Simulation summary

At the DFT (r2SCAN) level, a Zn atom (bonded to 5 O; 3.89 Å from the defect) at an O vacancy (charge 0; the missing O was bonded to 2 In, 1 Ga and 1 Zn; nearest metals Zn at 1.5 Å, Ga at 1.6 Å, In at 2.3 Å, In at 2.6 Å and Zn at 3.8 Å) in amorphous InGaZnO4 of low density (5.53 g/cm³) (remark: not checked against measurements; a learned potential made the glass; with the core hole its sign may differ) shows an initial-state Zn 1s core-level shift (CLS) from the mean Zn binding energy in the defect-free film of -0.46 eV and a Zn 1s binding energy shift without final-state effects, relative to the same atom in the absence of the defect of 0.00 eV.